DFT results

## niobium disilicide in No. 180, carbon interstitial (C(i))
GGA-PBEsol results
remark: not checked against measurements
E_f − E_f,min for C sites, Nb-rich limit bounded by zero native defect formation energy: 0.57 eV
E_f − E_f,min for C sites, Si-rich limit bounded by zero native defect formation energy: 0.02 eV
formation energy relative to the most stable C site, at the midpoint of the chemical potential range: 0.00 eV

## otherwise H-covered 4H-SiC(000-1) with bilayer steps, reaction H(g) + CH3* → CH2* + H2(g) (abstraction by a radical) at a surface Si atom at a step's edge, a neighbouring Si bears H, 2.62 nm² cell
r2SCAN+rVV10 results
remark: this method missed its lab check on barriers; a barrierless path may exist
activation energy from the adsorbed state: 0.17 eV
ETS − E(separated reactants): 0.09 eV
reverse barrier height with respect to the products in their adsorbed state: 0.44 eV
maximum uphill energy along the full pathway through desorption, from any state to any later one: 0.17 eV

## gaseous PF2
PBE0-D3(BJ) results
P-F bond distance, center to ligand: 1.585 Å
IAO atomic charge at the P center: 0.98 e
Bader partial charge on the P centre: 1.62 e

## P63mc ZnO containing 1.2×10²¹ cm⁻³ of Si_Zn substitutional defects (2.78% of Zn sites), periodic dopants in charge state q = 0, undoped lattice parameters from r2SCAN, w/o SOC
LAK on r2SCAN geometries results
remark: the same calculation in HSE06 missed its lab check
c-axis electron conductivity mass of the pristine host under equivalent rigid-band n-type doping: 0.549 mₑ
conductivity effective mass perpendicular to c (pristine host, rigid-band model, same electron density): 0.567 mₑ

## single Zn adatom on a pseudomorphic Zn bilayer on the Cu(111) surface
GGA-PBEsol results
remark: not checked against measurements; the added element's arrangement is assumed
hopping barrier along the easiest diffusion direction: 0.010 eV

## aqueous Si–N cleavage of the Si(NHSiH3)2F-NHSiH3 cluster model of SiN_x with water as the reactant and NH3 as the promoter, extra explicit waters: 3, etchant: 1 M, mechanism: associative
ωB97M-V/C-PCM//B3LYP-D4 results
remark: this method missed its lab check; a lower path may exist; ωB97M-V's Si-N barriers are far below those from measured etch rates
Gibbs energy of activation at 25 °C taken as the largest increase from the reactants or any preceding minimum: 58.5 kJ/mol
log10 of the pseudo-first-order Eyring rate constant per bond in s⁻¹ at 25 °C and 1 mol/L etchant: 2.5

## a-In-Ga-O (cation ratio In:Ga = 1:1), O atom (bonded to 1 In and 2 Ga; 3.33 Å from the defect) at an O vacancy (charge +2; the missing O was bonded to 2 In and 1 Ga; nearest metals In at 2.1 Å, In at 2.4 Å, Ga at 2.6 Å, Ga at 3.6 Å and In at 3.7 Å)
r²SCAN results
remark: such values missed their lab check; a learned potential made the glass; includes a lasting rearrangement of the glass
electric quadrupole coupling constant C_Q of the O-17 nucleus: 6.20 MHz
ηQ: 0.21

## one Li atom on free-standing pristine monolayer 1H-MoS2, at 4% biaxial tension, at the transition state for crossing the sheet
r2SCAN+rVV10 results
absolute out-of-plane displacement from the sheet mid-plane: 0.25 Å
net Bader charge of Li: 0.81 e
μ_Li (Hirshfeld): 0.07 Bohr magnetons
total spin moment M_tot: 3 Bohr magnetons
shortest Li-Mo distance: 2.26 Å
shortest Li-S distance: 2.29 Å